a-Al2O3-La2O3-Nb2O5 (molar ratio 55:29:16)
functional: r²SCAN+rVV10
remark: a learned potential made the glass
dens.: 4.578 g/cc
modulus of elasticity: 101 GPa
⟨CN_cation⟩: 5.43
avg. bond length: 2.110 Å
energy of formation ΔEf: -3.34 eV per atom

amorphous Ta43Zr43Ti14 oxide
functional: r²SCAN+rVV10
remark: a learned potential made the glass
dens.: 6.364 g/cc
modulus of elasticity: 110 GPa
⟨CN_cation⟩: 6.00
avg. bond length: 2.040 Å
energy of formation ΔEf: -3.32 eV per atom

a-In2O3-SnO2-SiO2-Al2O3 (molar ratio 40.4:38.2:14.7:6.6)
functional: r2SCAN
remark: a learned potential made the glass
dielectric constant κ (static): 13.5

amorphous Sn52Zn48 oxide
functional: r²SCAN+rVV10
remark: a learned potential made the glass
dens.: 6.190 g/cc
modulus of elasticity: 116 GPa
⟨CN_cation⟩: 5.16
avg. bond length: 2.040 Å
energy of formation ΔEf: -1.69 eV per atom